Within r²SCAN+U, the (001) tetragonal ZnMn2O4 surface in I41/amd, no. 141 (a half layer of Zn termination above Mn2O4) is found to have an outward relaxation of surface Zn atoms relative to the slab center of -0.79 Å.
the (0001) hexagonal BaAu2 surface in P6/mmm, no. 191 (a half layer of Ba termination above 2 Au) was studied in r2SCAN, where its outward relaxation of surface Ba atoms relative to the slab center equals -0.36 Å.
Within r2SCAN, the (110) monoclinic Sr3Ga2P4 surface in C2/c, no. 15 (GaP termination above Sr) is found to have an outward relaxation of surface Ga atoms relative to the slab center of -0.45 Å and an outward relaxation of surface P atoms relative to the slab center of 0.15 Å.
Within r²SCAN+rVV10, the (10-14) Bi2Te3-type In2Te3 surface in R-3m, no. 166 (Te termination above In, Te, Te and In) is found to have an outward relaxation of surface Te atoms relative to the slab center of 0.14 Å.
the (010) orthorhombic CdSb2 surface in Pna21, no. 33 (Sb termination above Cd) was studied in r²SCAN+rVV10, where its outward relaxation of surface Sb atoms relative to the slab center equals -0.87 Å.
Within r2SCAN, the (101) tetragonal Hf2NiRuSb2 surface in I-42d, no. 122 (a half layer of HfSb termination above Ru, HfSb and Ni) is found to have an outward relaxation of surface Hf atoms relative to the slab center of -0.25 Å and an outward relaxation of surface Sb atoms relative to the slab center of 0.07 Å.
the (101) tetragonal BaS3 surface in P-421m, no. 113 (S termination above Ba) was studied in r²SCAN+rVV10, where its outward relaxation of surface S atoms relative to the slab center equals 0.02 Å.
the (010) triclinic C9H7NaO7 surface in P-1, no. 2 (H termination above O) was studied in r²SCAN+rVV10, where its outward relaxation of surface H atoms relative to the slab center equals -0.19 Å.
Within r2SCAN, the (001) orthorhombic BaSr2ZnO4 surface in Cmcm, no. 63 (a half layer of BaZnO termination above O) is found to have an outward relaxation of surface Zn atoms relative to the slab center of -0.14 Å, an outward relaxation of surface O atoms relative to the slab center of 0.05 Å and an outward relaxation of surface Ba atoms relative to the slab center of -0.48 Å.
the (100) orthorhombic TiP2S6 surface in Fdd2, no. 43 (a half layer of S termination above S, P, a half layer of S and Ti) was studied in r2SCAN, where its outward relaxation of surface S atoms relative to the slab center equals 0.34 Å.
the (101) tetragonal YPt5Al2 surface in I4/mmm, no. 139 (a half layer of Pt termination above Pt and Al) was studied in r2SCAN, where its outward relaxation of surface Pt atoms relative to the slab center equals -0.08 Å.
the (110) orthorhombic HfTi3N4 surface in Cmmm, no. 65 (a half layer of HfTi termination above 2 N) was studied in r2SCAN, where its outward relaxation of surface Ti atoms relative to the slab center equals -0.38 Å and its outward relaxation of surface Hf atoms relative to the slab center equals -0.16 Å.